Simulation summary

| Crystal | Space group | Method | Effective electron mass in the b direction [mₑ] | m_e* (3° from [100]) [mₑ] | Effective electron mass at 3° to the ab-plane normal [mₑ] |
|---|---|---|---|---|---|
| monoclinic H2MgO8Se2 | P2_1/c, #14 | r2SCAN meta-GGA | 0.60 | 0.62 | 0.69 |